DFT results

Sn substituting for As (site 4 of 4) in InGa6As7 [Imm2] (1 in 14) was studied in HSE06 hybrid DFT (remark: doubtful: it includes the strain energy of another functional's geometry), where its substitution energy equals 1.98 eV.
Within DFT (PBEsol), a silicon-on-tin substitution (Si_Sn) in L12 Pt₃Sn [Pm3̄m, cubic] (1 out of 8) is found to have a mean density of states in a window of roughly ±0.4 eV centred on EF of 0.352 states/eV per atom.
The (100) surface of KNaEuNbO₅ [P4/nmm, tetragonal] (5.6 Å slab) was studied in HSEsol (remark: doubtful: it includes the strain energy of another functional's geometry), where its surface energy per unit area equals 0.79 J/m2.
ZrIrSb [P4̄2m, tetragonal] was studied in r2SCAN meta-GGA, where its volume equals 21.7 Å³/atom.
Within HSE12, the (010) surface of InGa3AlP5 [Cm] (5.9 Å film) is found to have a calculated band gap Eg of 1.44 eV.
Within HSE06 hybrid DFT, MgCd₃S₂Se₂ [Amm2, orthorhombic] is found to have an a-axis length of 4.215 Å, a lattice parameter b of 8.439 Å and a c-axis lattice parameter of 11.91 Å.
The (112̄0) surface of Li₂BaSrSb₂ [P3̄m1, trigonal] (7.2 Å slab) was studied in TASK, where its electron affinity χ equals 1.32 eV.
SrLaAuGe [F-43m] was studied in r2SCAN+SOC (remark: doubtful: it includes the strain energy of another functional's geometry), where its ΔHf equals -0.81 eV/atom.
Within OFR2, a neutral native platinum interstitial (Ptᵢ) in BaIrPtO₆ [P312, trigonal] (supercell size: 27 atoms, reference: pure elements) (remark: doubtful: it includes the strain energy of another functional's geometry) is found to have an E_form of -0.12 eV.
The (100) surface of HfNb₂Si₂ [P4/mbm, tetragonal] (3.4 Å slab) was studied in r2SCAN meta-GGA, where its calculated band gap Eg equals 0.00 eV.
Fe₂Ni₁₂AlGa [I4/mmm, tetragonal] was studied in DFT-LDA, where its net spin moment equals 0.65 μB/atom.
A neutral copper vacancy defect (Vac_Cu) (4-fold site) in Mn₃Cu₃Se₈ [R3̄m, rhombohedral] (supercell size: 28 atoms, reference: pure elements) was studied in r2SCAN+rVV10 (remark: doubtful: it includes the strain energy of another functional's geometry), where its E_form equals 0.79 eV.
Within DFT-LDA, SnGe [P6₃/mmc, hexagonal] (remark: doubtful: it includes the strain energy of another functional's geometry) is found to have a ΔHf of 0.04 eV/atom.
A beryllium-on-copper substitution (Be_Cu) in stannite Cu₂CdSnSe₄ [I4̄2m, tetragonal] (1 out of 10) was studied in r2SCAN+D3(BJ)-ATM (remark: doubtful: it includes the strain energy of another functional's geometry), where its substitution energy equals -0.16 eV.
The (10-10) surface of Y3PdZn3Ge2 [P-62m] (5.9 Å film) was studied in r2SCAN+D3(BJ), where its WF equals 3.10 eV.
A lead-on-sulfur substitution (Pb_S) (site 3 of 3) in TiS₃ [P2₁/m, monoclinic] (1 out of 24) was studied in DFT-LDA (remark: doubtful: the moment doesn't fit the electron count, so bands are partly filled on this k-mesh), where its M_tot per cell equals 0.633 μB and its highest spin magnetic moment among all atomic sites equals 0.091 μB.